{"compound": "2H-WS2 (P63/mmc) with Sb on 1% of the S sites (3.7×10²⁰ cm⁻³)", "system": "bulk layered crystal, periodic array of neutral dopants, at the undoped r2SCAN+rVV10 lattice, no spin-orbit coupling", "method": "r²SCAN on r²SCAN+rVV10 geometries", "remark": "the same calculation in HSE06 missed its lab check", "calculated ΔEg (undoped host, same hole density, jellium background) [eV]": 0.005, "optical effective mass m*_opt of the dopant-free host with as many holes and a uniform neutralizing background [m_0]": 0.713, "ħω_p (unscreened, undoped host with jellium background, equal hole density) [eV]": 0.843}
{"compound": "(CH3)2NNH2* → CH3N(CH2)NH2* + H* on Ru(0001) already carrying 9.8 × 10¹⁴ O adatoms/cm²", "system": "A = 1.02 nm²", "method": "rev-vdW-DF2", "remark": "this method missed its lab check on clean surfaces' barriers", "forward barrier Ea,fwd, referenced to the adsorbed reactant [eV]": 1.12, "difference in gas-referenced transition-state energy between the covered and clean surfaces (covered − clean) [eV]": 0.37}
{"compound": "the gas-phase protolysis Ta(NH2)2F3 + NH3 → Ta(NH2)3F2 + HF", "method": "ωB97M-V//ωB97X-D3(BJ)", "remark": "this method missed its lab check on activation energies; the saddle lies below the separated products", "enthalpy barrier at 298 K with respect to the free reactants on the singlet potential energy surface [kJ mol⁻¹]": 58.8}
{"compound": "hexagonal La2O3", "space_group": "P-3m1", "system": "Al on La's site next to a vacancy of O, charge +1, spin 1/2, on the O site with 6 La at a mean 2.73 Å, about Cs symmetry, nucleus: La with 6 O at 2.32 to 2.70 Å, 4.15 Å from the atom with the most spin, mean of 2 alike", "method": "HSE06", "remark": "the isotropic part lacks core polarization", "A_iso(¹³⁹La) [MHz]": 110, "¹³⁹La dipolar hyperfine term A_dip (A∥ = A_iso + 2A_dip) [MHz]": 16.5}
{"compound": "hydroxylated monoclinic HfO2(-111), with 2.3 terminal OH and 2.3 bridging OH per nm²", "system": "band of the torsion of OH bonded to Hf (mixed with the bend of OH bonded to Hf; motion of the slab's own bonds; one mode per cell) at the reacting site after the step O-H* + O-Hf(OH)3* → (O)2Hf(OH)2* + H2O (earlier: HfCl4 binds at O-H and loses Cl as HCl, then H2O replaces the grafted group's Cl with OH, releasing HCl (three times)), 1.3 nm² cell", "method": "rev-vdW-DF2", "remark": "not checked against measurements; the product may have lower forms; less sure, as it couples to atoms that were held", "IR intensity per cell with the field normal to the surface [km/mol]": 35}
{"compound": "bare AlN(10-10)", "system": "etch step *AlCl + Cl2(g) → *AlCl-Cl + Cl (on 1 Al), where Cl is shared with Al (Cl2 splitting its Cl-Cl bond; once the site has reacted with 1 Cl2), 0.93 nm² cell", "method": "HSE06-D3(BJ)//r²SCAN+rVV10", "remark": "its electronic state is in doubt; the product is barely a minimum", "calculated band gap of the thin slab with adsorbed products, including surface states [eV]": 1.12}
{"compound": "decomposition of SiH3CH3* to CH3* + SiH3* on t-MoSi2(112) with Si termination and a precoverage of 16.9 F/nm²", "system": "A = 1.24 nm²", "method": "RPBE//rev-vdW-DF2", "remark": "the layer has a lower arrangement that the search missed; the surface itself rearranges; the layer rearranges into a higher form than its reference, and a lower one may exist; may include a further rebuilding of the surface; the clean surface was searched harder than the layer; it binds differently on the clean surface", "difference in gas-referenced transition-state energy between the covered and clean surfaces (covered − clean) [eV]": 2.94}
{"compound": "a-InZnO (In:Zn = 1:1)", "system": "O atom (bonded to 1 In and 3 Zn; 3.87 Å from the defect) at an O vacancy (charge 0; the missing O was bonded to 1 In and 3 Zn; nearest metals In at 1.5 Å, Zn at 1.9 Å, Zn at 2.2 Å, Zn at 2.9 Å and Zn at 3.3 Å)", "method": "LAK on r²SCAN geometries", "remark": "such values missed their lab check; a learned potential made the glass; the sign means little, as η is near 1", "¹⁷O NMR quadrupolar coupling parameter C_Q [MHz]": 2.83}